Simulation summary

With RPBE on r²SCAN geometries, we obtain for diffusion of interstitial osmium in ruthenium monosilicide (Pm-3m, no. 221) (remark: not checked against measurements) an E_m (3D) of 0.78 eV, a transition-state solution energy of Os, highest saddle, vs. elemental bulk Os of 8.03 eV, a true interstitial energy above the ground-state configuration on a host lattice site of 0.21 eV and an interstitial migration energy E_m along a path that never takes a substitutional site of 0.57 eV. With r²SCAN+rVV10, we obtain for a freestanding ZrO2 membrane with (001) faces and 6 cation layers, derived from the monoclinic P21/c polymorph (2×1 cell, bare faces, 1 aluminum in place of zirconium and 1 fluorine in place of oxygen per 54 Å² cell, dopants in the middle layers) (remark: not checked against measurements) a solution energy per aluminum atom, corundum and HF in, monoclinic ZrO2 and H2O out of 0.219 eV per Al and a magnitude of the doping-induced change in the vacuum-level step of 0.12 eV.